First-principles data

r2SCAN meta-GGA predicts that the point defect Ge_Sb in Mg3AsSb in Pmm2 (Ge doping level: 25%) has an a of 4.243 angstrom, a lattice constant b of 4.614 angstrom, a c-axis length of 6.541 angstrom, an average distance from the impurity site to the 6 nearest atoms of 2.701 angstrom and a ΔV_atom/V_atom of -2.742 %. DFT (PBEsol) gives the (11-20) surface of GaAlAsSb in P3m1 (4.2 Å film) an ionization potential of 5.43 eV. DFT (PBEsol) gives the (100) surface of SnSi2Ge3 in I-4m2 (4.1 Å film, hydrogen-capped) a slab thickness between the outermost non-H nuclei of 2.135 angstrom and a shortest distance between non-H atoms of 2.376 angstrom. PET-OMat-S (machine-learned potential) predicts that GaAlIn10N12 in I-42m has an E_f of -0.10 eV atom⁻¹. DFT-LDA predicts that ZrHfGe2O8 in I-4 (remark: doubtful: it includes the strain energy of another functional's geometry) has an enthalpy of mixing ΔH_mix from the I41/a end members HfGeO4 and ZrGeO4 of 0.082 meV/atom. DFT-LDA predicts that GaBNAs in Pmn21 (remark: doubtful: it includes the strain energy of another functional's geometry) has an E_f of -0.37 eV atom⁻¹. r2SCAN meta-GGA predicts that the neutral point defect V_S (next to 1 Zr) in perovskite ZrBaS3 (40 atoms per supercell, pure elements as reference) has a defect formation enthalpy ΔHf of 3.83 eV. PET-MAD-S 1.6 (machine-learned potential) predicts that the (110) surface of CuBS2 in I-42d (5.3 Å film) has an E_surf of 0.39 J/m^2.